{"formula": "Rb3LaBr6", "sg": "R-3", "xc": "PBEsol", "volume [Å³ per atom]": 43}
{"formula": "BeHg4Se5", "sg": "I-4", "case": "+1% biaxial strain in the (001) plane", "xc": "r2SCAN", "remark": "doubtful: the gap is so narrow that the bands may be crossed or inverted", "calculated band gap [eV]": 0.1}
{"formula": "SrCoAl6", "sg": "P4/mmm", "xc": "r2SCAN+rVV10", "volume [Å³ per atom]": 19}
{"formula": "AgO", "sg": "P4_2/mmc", "xc": "r2SCAN", "remark": "without LO-TO splitting", "top optical phonon [cm⁻¹]": 467}
{"formula": "ordered AgInSe0.5S1.5", "sg": "C2", "case": "+1% isotropic strain within the (001) plane", "xc": "SevenNet-l3i5 (machine-learned potential)", "remark": "without LO-TO splitting", "top optical phonon [cm⁻¹]": 284}
{"formula": "TiMo3", "sg": "P4/mmm", "xc": "r2SCAN", "elastic constant C13 [GPa]": 152.3, "elastic constant C33 [GPa]": 388.5, "elastic constant C44 [GPa]": 57.33, "Poisson's ratio (Hill average)": 0.355, "longitudinal speed of sound in a polycrystal [km/s]": 6.076, "transverse speed of sound in a polycrystal [km/s]": 2.878}
{"formula": "In5P4Sb", "sg": "I-4m2", "case": "-3% biaxial strain in the (001) plane, other dimensions held", "xc": "GFN1-xTB (tight binding)", "energy relative to the unstrained cell [meV/atom]": 23.56, "mean in-plane stress, positive in tension [GPa]": -4.817}
{"formula": "GeSiC2", "sg": "P-4m2", "case": "at 2 GPa", "xc": "PET-OMAD-S (machine-learned potential)", "mean lattice thermal conductivity at 300 K [W/(m K)]": 217.1, "lattice thermal conductivity across the c axis at 300 K [W/(m K)]": 230.2, "lattice thermal conductivity along the c axis at 300 K [W/(m K)]": 191.0, "mean lattice thermal conductivity at 300 K with a single isotope of each element [W/(m K)]": 363.1}
{"formula": "BiAuTe2", "sg": "R-3m", "xc": "r2SCAN", "remark": "doubtful", "hole mass (harmonic mean over directions) [m_e]": 0.582}
{"formula": "ordered CdS0.5Se0.5", "sg": "P-4m2", "xc": "B3LYP", "calculated band gap [eV]": 1.9}
{"formula": "AgIn2Sn2", "sg": "Fmm2", "xc": "PET-OMAD-S (machine-learned potential)", "volume [Å³ per atom]": 24}
{"formula": "Hf2WAl3", "sg": "R-3m", "case": "[0001] axis strained uniaxially by +3%", "xc": "PET-OMAD-S (machine-learned potential)", "energy relative to the unstrained cell [meV/atom]": 9.596, "uniaxial stress, positive in tension [GPa]": 5.721}